DFT results

We ran r²SCAN on Ca<sub>2</sub>Mn<sub>2</sub>VO<sub>8</sub> (C2) and found that its electron band mass is 3.59 m0. When V<sub>3</sub>Cr<sub>4</sub>(11-20) surface (R3m) (8.1 Å slab) is calculated with SevenNet-l3i5 (machine-learned potential), the γ<sub>surf</sub> is 2.98 J m-2. When Ba<sub>2</sub>SrSeO<sub>6</sub>(110) surface (Fm-3m) (8.8 Å slab) is calculated with r²SCAN, the CBM depth below vacuum is 2.79 eV. When the (001) surface of CaAs2 (Pnma) (5.2 Å film) is calculated with GGA-PBEsol, the computed band-gap energy is 0.00 eV. When Ba2ZnSeO6 (Fm-3m) is calculated with GGA-PBEsol, the ΔH<sub>f</sub> is -1.82 eV/atom. When Ca<sub>3</sub>Al<sub>2</sub>Si<sub>2</sub>(010) surface (Immm) (8.9 Å slab) is calculated with r²SCAN, the computed band-gap energy is 0.00 eV. When Y<sub>2</sub>Pt<sub>6</sub>Al (C2/m) is calculated with PET-MAD-S 1.6 (machine-learned potential), the bulk modulus is 152 GPa. When Na<sub>Ti</sub> (15-fold site) in hexagonal Ti<sub>5</sub>Si<sub>3</sub> (1 of 20 replaced) is calculated with GGA-PBEsol, the D(E) averaged from about 0.4 eV below to about 0.4 eV above E<sub>F</sub> is 0.688 states/eV per atom. We ran GGA-PBEsol on AgIn2AsSe2 (I-4m2) and found that its ΔH<sub>f</sub> is -0.30 eV/atom. When As<sub>Ni</sub> (site 2 of 2) in alpha-NiMoO<sub>4</sub> (C2/m) (1 of 4 replaced) is calculated with r²SCAN, the a is 9.734 angstrom, the lattice parameter b is 8.671 angstrom, the unit cell dimension c is 7.750 angstrom, the average bond length at the dopant site (6 nearest neighbors) is 2.193 angstrom and the change in cell volume per atom is 3.143 %. We ran OFR2 on RhCo<sub>3</sub> (P4/mmm) (remark: doubtful: it includes the strain energy of another functional's geometry) and found that its ΔH<sub>f</sub> is 0.07 eV/atom. We ran r²SCAN on neutral V<sub>Ta</sub> in ordered Ta<sub>0.125</sub>Nb<sub>0.875</sub> (I4/mmm) (cell size N<sub>atoms</sub> = 32) and found that its mean radial shift ⟨Δr⟩ of the defect's first neighbours (negative if inward) is -0.041 angstrom and its maximum host-atom displacement Δr<sub>max</sub> is 0.057 angstrom. We ran SCAN+rVV10 on Cl<sub>Se</sub> in Ta<sub>2</sub>Se (P4/nmm) (1 of 8 replaced) and found that its D(E) averaged from about 0.4 eV below to about 0.4 eV above E<sub>F</sub> is 0.588 states/eV per atom. When Si<sub>Al</sub> in ZrNbAlC (P-3m1) (1 of 8 replaced) is calculated with r2SCAN+SOC, the D(E) averaged from about 0.4 eV below to about 0.4 eV above E<sub>F</sub> is 0.363 states/eV per atom. When Cd<sub>In</sub> (next to 2 Hg and 4 Te) in In<sub>2</sub>HgTe<sub>2</sub> (P-1) (1 of 12 replaced) is calculated with HSE, the D(E) averaged from about 0.4 eV below to about 0.4 eV above E<sub>F</sub> is 0.297 states/eV per atom. We ran r2SCAN+rVV10 on Bi<sub>Ni</sub> in Mg<sub>3</sub>NiO<sub>4</sub> (Pm-3m) (1 of 8 replaced) (remark: doubtful: the moment doesn't fit the electron count, so bands are partly filled on this k-mesh) and found that its total spin moment per cell is 1.519 μB and its largest local magnetic moment (spin contribution) is 1.516 μB.